First-principles data

Sr$_8$Te$_3$SeH$_8$ (space group C2/m, No. 12) was studied in BEEF-vdW (remark: doubtful), where its reciprocal of the direction-averaged inverse hole effective mass equals 0.694 m₀.

Within r²SCAN, Rh substituting for Ge in rutile GeO2 (space group P42/mnm) (1 in 16) is found to have an a of 4.415 Å, a c lattice constant of 2.888 Å, a ⟨d⟩ from the doped site to its 6 NNs of 1.956 Å and a relative variation of the volume per atom of 0.824 %.

In$_{Mg}$ in MgLaSn (space group P6$_3$/mmc, No. 194) (1 in 12) was studied in SevenNet-0 (machine-learned potential), where its ΔE$_{sub}$ equals -0.04 eV.

Within PBEsol+D3(BJ), the (001) face of pyrite-type LiO$_2$ (9.6 Å film) (remark: doubtful: it includes the strain energy of another functional's geometry) is found to have a γ$_{surf}$ of 0.12 J/m².

A neutral Ag interstitial in CaLa2Ag6 (space group P6/mmm) (27-atom cell, from the pure elements) was studied in MS0 (remark: doubtful: it includes the strain energy of another functional's geometry), where its defect formation enthalpy ΔH$_f$ equals 0.25 eV.

Within r²SCAN, ordered LaPSe$_{0.25}$S$_{0.75}$ (space group Pmn2$_1$, No. 31) is found to have a volume per atom of 23.7 Å^3/atom.

Sn$_{Si}$ in Ti$_3$SiN$_2$ (space group P6$_3$/mmc, No. 194) (1 in 8) was studied in r²SCAN, where its ΔE$_{sub}$ equals 0.95 eV.

ordered K$_{1.25}$Na$_{0.75}$O (space group Imm2, No. 44) was studied in r²SCAN, where its computed band gap equals 1.31 eV.

Within r²SCAN+SOC, the (100) face of NbWMo$_3$ (space group I4mm, No. 107) (9.5 Å film) is found to have a computed band gap of 0.00 eV.

In3B3P5As (space group P3m1) was studied in r²SCAN-L, where its DOS within ~0.4 eV of E$_F$ equals 0.098 states/eV per atom.

Within PBEsol+DMFT, WIrNi$_4$ (space group F$\bar{4}$3m, No. 216) is found to have a largest long-lived d-shell local moment in the paramagnetic state of 0.141 μ_B, a maximum instantaneous local moment of a d shell of 1.040 μ_B and a quasiparticle mass enhancement of 1.536.

Within r²SCAN+SOC, Ba$_2$Au$_3$Zn$_4$Ge (space group P$\bar{4}$m2, No. 115) is found to have a DOS within ~0.4 eV of E$_F$ of 0.429 states/eV per atom.

The (110) face of Ca$_3$AgIn$_2$ (space group P4/mmm, No. 123) (5.2 Å film) was studied in rev-vdW-DF2 (remark: doubtful: it includes the strain energy of another functional's geometry), where its γ$_{surf}$ equals 0.72 J/m².

Neutral vanadium on the Te site (next to 3 Mn) in a sheet of VMn$_3$Te$_8$ (36-atom cell) was studied in r²SCAN, where its distance between the outermost atomic planes equals 3.474 Å, its average nearest-neighbor outward relaxation at the defect site equals 0.578 Å and its largest displacement magnitude among host-lattice atoms equals 0.590 Å.

Zr2Ti2CrN5 (space group R3m) was studied in PBEsol+DMFT, where its largest long-lived d-shell local moment in the paramagnetic state equals 2.384 μ_B and its maximum instantaneous local moment of a d shell equals 2.741 μ_B.

Within SCAN+rVV10, Cs$_2$CdGeS$_3$O (space group P1, No. 1) (remark: doubtful: it includes the strain energy of another functional's geometry) is found to have an enthalpy of formation of -1.22 eV/atom.

Within r²SCAN, V$_2$Al$_3$ (space group P4/m, No. 83) is found to have a volume per atom of 14.3 Å^3/atom.

Within GGA-PBEsol, neutral Pd$_{Fe}$ (next to 4 Fe, 6 Pd and 2 Pt) in Fe$_3$PtPd$_2$ (space group Cmmm, No. 65) (36-atom cell, from the pure elements) is found to have a defect formation enthalpy ΔH$_f$ of 0.02 eV.

Within HSE, Al substituting for Hg in Mg2CdHgSe4 (space group P1) (1 in 4) is found to have a computed largest energy gap near the Fermi level of 1.933 eV and a computed HOMO-LUMO energy gap ΔE$_{HL}$ of 0.000 eV.

Within r²SCAN, Nb$_{Zn}$ (site 2 of 4) in 8H-ZnS (1 in 24) (remark: doubtful: the moment doesn't fit the electron count, so bands are partly filled on this k-mesh) is found to have a total magnetic moment per cell of 1.5 μ_B and a largest atomic spin magnetic moment of 0.926 μ_B.

Neutral In$_{i}$ in ordered In$_{0.625}$Ga$_{0.375}$Se$_{0.875}$S$_{0.125}$ (space group P1, No. 1) (32-atom cell, from the pure elements) was studied in vdW-DF3-opt1 (remark: doubtful: it includes the strain energy of another functional's geometry), where its defect formation enthalpy ΔH$_f$ equals 1.07 eV.

Within TASK, Sc$_2$CuAgO$_4$ (space group P2/m, No. 10) is found to have a computed band gap of 2.83 eV.

Hf$_2$Zn$_2$Ga (space group P4/mbm, No. 127) was studied in r²SCAN, where its a equals 6.440 Å and its c lattice constant equals 4.153 Å.

Within r²SCAN, Zr$_{Nb}$ in Ba$_3$SrNb$_2$O$_9$ (space group P$\bar{3}$m1, No. 164) (1 in 4) is found to have a ΔE$_{sub}$ of 1.21 eV.

Within GGA-PBEsol, Ir$_4$ZnSn$_7$ (space group Immm, No. 71) (close pair) (remark: doubtful) is found to have a binding energy E$_b$ of the defect pair (negative for attraction) of 0.237 eV.

Within r²SCAN, Co$_{Mn}$ (site 1 of 2) in WMn$_2$ (space group P6$_3$/mmc, No. 194) (4.17% Co) is found to have an a of 4.663 Å, a c lattice constant of 7.715 Å, a ⟨d⟩ from the doped site to its 6 NNs of 2.383 Å and a relative variation of the volume per atom of -0.192 %.

KHfCl$_3$ (space group P6$_3$/mmc, No. 194) was studied in GGA-PBEsol, where its volume per atom equals 25.1 Å^3/atom.

Within GGA-PBEsol, ordered Zn$_{0.25}$Cd$_{0.75}$SiAs$_2$ (space group C2, No. 5) is found to have an electron effective mass of 0.06 m₀.

Within r²SCAN+rVV10, neutral Va$_{V}$ in V$_2$PdCu (space group P4/mmm, No. 123) (32-atom cell, from the pure elements) is found to have a defect formation enthalpy ΔH$_f$ of 1.79 eV.

Within HSE, a neutral O vacancy (site 8 of 8) in SrUSe2O8 (space group P-1) (24-atom cell, from the pure elements) (remark: doubtful: it includes the strain energy of another functional's geometry) is found to have a defect formation enthalpy ΔH$_f$ of 2.67 eV.

A sheet of As2S2Se was studied in r²SCAN, where its ionization potential (IP) equals 5.89 eV.

P$_{As}$ in a sheet of SnAsTe$_3$ (1 in 7) was studied in r²SCAN (remark: doubtful: the cells may differ in a second way, such as a distortion that only some of them made, so their differences needn't come from the stated change), where its DOS within ~0.4 eV of E$_F$ equals 0.379 states/eV per atom.